[optB88-vdW//r2SCAN+rVV10] clean copper (111) surface, reaction Si(NCO)4 → Si(NCO)3* + NCO*, 0.88 nm² cell (remark: r2SCAN+rVV10 missed its lab check on barriers; a higher saddle may lie on the way; an unconfirmed saddle): transition-state energy relative to the adsorbed state = 1.21 eV, ΔETS (vs. separated reactants) = 0.46 eV
[transition-state theory on ωB97M-V//r2SCAN+rVV10] amorphous HfO2 with 6.7 OH/nm², reaction O-H* + HfI4 → O-HfI3* + HI at a full inhibitor layer of (dimethylamino)trimethylsilane (bound by SiMe3(NMe2) + H* → SiC3H9* + C2H7N; 2.5 per nm²), 1.19 nm² cell, gas at 10 Pa (remark: not checked against measurements; one patch of a glass that a learned potential made; with estimated vibrations): Arrhenius activation energy of the surface reaction starting from the adsorbed state at 250 °C = 1.47 eV, log10 of the reverse rate constant in s⁻¹ at 250 °C = -0.3, Ea for desorption of the gaseous product (Arrhenius, 250 °C) = 0.31 eV, log10 of the first-order rate constant for desorption of the gaseous product in s⁻¹ at 250 °C = 12.5, log10 of the reaction probability per surface collision at 250 °C = -5.2
[transition-state theory on rev-vdW-DF2//r2SCAN+rVV10] methylated amorphous SiO2 (a model of SiOCH), with 2.8 Si-CH3 and 1.4 OH per nm², carrying the product of O-H* + Mo(PhEt)2 → O-Mo(PhEt)(PhEt·H)*, H2 adsorbed, 1.45 nm² cell (remark: not checked against measurements; one patch of a glass that a learned potential made; the precursor's own reaction is doubtful; the slab may have a lower form): log10 of the rate constant for non-dissociative desorption in s⁻¹ at 350 °C = 13.0, log10 of the rate constant for non-dissociative desorption in s⁻¹ at 450 °C = 13.0
[transition-state theory on optB88-vdW//r2SCAN+rVV10] clean ruthenium (0001) surface, reaction HfCp(NMe2)3 → C11H22HfN3* + H* (by C-H scission; HfCp(NMe2)3 = (cyclopentadienyl)tris(dimethylamido)hafnium) at a full inhibitor layer of benzenethiol (bound by PhSH → C6H5S* + ½ H2; 1.9 per nm²), 1.57 nm² cell, gas at 10 Pa (remark: not checked against measurements; the inhibitors move aside, over an unknown barrier; with estimated vibrations): Arrhenius activation energy of the surface reaction starting from the adsorbed state at 250 °C = 1.06 eV, log10 of the forward rate constant from the adsorbed state (s⁻¹) at 250 °C = -1.9, log10 of the reverse rate constant in s⁻¹ at 250 °C = 7.3, log10 of the reaction probability per surface collision at 250 °C = -12.2